Computed values

Within r2SCAN meta-GGA, Cu substituted at Ni sites of the NiAl/bcc Ta (110)/(110) coincidence interface (substituting on the most open Ni site, one solute atom per 0.70 nm², matched at 2:3 surface cells, rotated by 0°, Ta strained by 0.1% and 0.1%) (remark: not checked against measurements; an idealized interface, with no sites tried inside the Ta) is found to have a segregation energy E_seg (zero: solute substituting in bulk NiAl, negative: bound) of -0.02 eV.
Within r2SCAN+rVV10 on r2SCAN geometries, interstitial Al in amorphous As2Se3 (charge +1, Fermi level at mid-gap, mean over cells' lowest sites) (remark: not checked against measurements; a learned potential made the glass; the guest binds to a flaw of the glass in some cells) is found to have a solution energy referenced to bulk Al of -1.69 eV and an E_sol (ref. free Al atom) of -5.43 eV.
Within PW6B95-D3(BJ)//ωB97X-D3(BJ), the reactant adduct in the vapor-phase protolysis step NiCl2 + HBr → NiBrCl + HCl (triplet) (remark: not checked against measurements) is found to have a ΔH_298 with respect to the isolated reactants of -37.1 kJ/mol.
Within HISS, the oxygen vacancy with added hydrogen near the interface between HfO2 and (001) silicon (1.1 Å into the amorphous HfO2 from interface 1, the upper (001) face of Si against HfO2) (remark: one site in one model; one charge is only metastable; the same calculation in HSE06 missed its lab check) is found to have a trap energy ET − EV for the +1/0 transition, referenced to the Si valence band of 1.81 eV.
One impact of a neutral 75 eV Ar atom on bare Ru(0001) (incident along the normal, on a line that passes 0.77 Å from Ru at the top and 1.30 Å from Ru 2.0 Å below the top, slab at 0 K, at the moment of the greatest force on the projectile) was studied in r2SCAN meta-GGA (remark: not checked against measurements; one trajectory, not a mean), where its potential energy U, with U = 0 for the slab at rest and the projectile infinitely far away equals 37.42 eV.
CH3CHNCH3/CoSi2(110) with mixed Co/Si termination was studied in detailed balance with unit sticking on optB88-vdW//rev-vdW-DF2 (remark: the same calculation in rev-vdW-DF2 missed its lab check on binding energies), where its common logarithm of the desorption rate coefficient k_des in s⁻¹ at 200 °C equals 0.2, its common logarithm of the desorption rate coefficient k_des in s⁻¹ at 300 °C equals 3.3 and its common logarithm of the desorption rate coefficient k_des in s⁻¹ at 400 °C equals 5.4.
Within r2SCAN+rVV10, the etch step *RuF3 + *F → RuF4(g) (the Ru is an adatom, and takes F from the terrace) on F-covered RuAl(110) (4.0 F/nm² on the terrace) (1.00 nm² cell) (remark: not checked against measurements; r2SCAN+rVV10's magnetism here may be an artefact) is found to have a forward activation energy of 1.11 eV.
The recoil ejection of Al from the surface of initially clean Al(110) surface with Cl at a coverage of 4.4 × 10¹⁴ cm⁻² (kick along the outward normal to the Al atom, which has 7 Al-Al and 2 Al-Cl bonds to the surface and lies 2.12 Å below the highest atom, 0.90 nm² cell at 0 K) was studied in r2SCAN+rVV10 on r2SCAN geometries (remark: the same calculation in r2SCAN missed its lab check on differences between elements' cohesive energies), where its energy cost of removing a neutral aluminum atom with all atomic positions fixed equals 4.32 eV.